Q: What does r2SCAN+D3(BJ) give for Zn5S3SeTe (space group Imm2)?
A: The electron band mass is 0.17 m₀.

Q: What does r²SCAN give for ordered Cd0.8Zn0.2Se0.2Te0.8 (space group #160)?
A: The electron band mass is 0.10 m₀.

Task: estimate the HSE06 result for Al2 In5 Sb7 (space group #160).
Answer: electron band mass 0.04 m₀

Q: What does r²SCAN give for Li8 Po3 Te1 (space group #221)?
A: The electron band mass is 0.34 m₀.

Task: estimate the r²SCAN result for Cl2 La2 O1 S3 Sn2 (space group #6).
Answer: electron band mass 0.48 m₀

Q: What does r2SCAN+D4 give for F2 La2 O6 Se1 Te1 (space group #1) (remark: doubtful)?
A: The electron band mass is 2.34 m₀.

Task: estimate the AM05 result for Ga3 In2 P3 S3 (space group #25).
Answer: electron band mass 0.15 m₀

Q: What does r2SCAN+D3(BJ) give for In2 S1 Se2 (space group #166)?
A: The electron band mass is 0.25 m₀.

Task: estimate the r²SCAN result for ordered Mg0.25Cd0.5Zn0.25O (space group #160).
Answer: electron band mass 0.18 m₀

Task: estimate the r2SCAN+rVV10 result for Cd1 Cl6 Na1 Rb1 Sn1 (space group #146).
Answer: electron band mass 0.55 m₀

Q: What does MGGAC give for ordered ZnSiSb0.5As1.5 (space group #5)?
A: The electron band mass is 0.27 m₀.

Q: What does r2SCAN+SOC give for Cs2 Te4 Ti1 Zn1 (space group #121)?
A: The electron band mass is 1.26 m₀.

Task: estimate the r2SCAN+D3(BJ)-ATM result for Ca2 La1 O6 Ta1 (space group #148).
Answer: electron band mass 0.78 m₀

Task: estimate the PBEsol result for Zn2GeSiN4 (space group I-4).
Answer: electron band mass 0.25 m₀

Task: estimate the optB88-vdW result for Ba1 H1 Mg1 P1 (space group #156).
Answer: electron band mass 0.38 m₀

Q: What does r²SCAN give for Ba1 In2 Se2 Te2 (space group #66)?
A: The electron band mass is 0.37 m₀.

Task: estimate the PBEsol result for ordered Mg0.125Cd0.25Zn0.625S (space group #156).
Answer: electron band mass 0.17 m₀

Q: What does PBEsol give for ordered CuAlTe1.5S0.5 (space group #5)?
A: The electron band mass is 0.16 m₀.

Q: What does r²SCAN give for Pb4SSeTe2 (space group Pm) (remark: doubtful)?
A: The electron band mass is 0.92 m₀.

Task: estimate the TASK result for Ca2Bi2O7 (space group C2/m).
Answer: electron band mass 0.54 m₀

Q: What does PBEsol give for S1 Te2 Zn3 (space group #186)?
A: The electron band mass is 0.11 m₀.

Q: What does r2SCAN+D3(BJ) give for N2IBrCl2 (space group P-1) (remark: doubtful)?
A: The electron band mass is 1.70 m₀.

Q: What does r²SCAN give for Cl2 H1 Tl1 (space group #166)?
A: The electron band mass is 0.62 m₀.

Q: What does PBEsol give for ordered Ga0.2Sc0.6Al0.2N (space group #1) (remark: doubtful)?
A: The electron band mass is 5.43 m₀.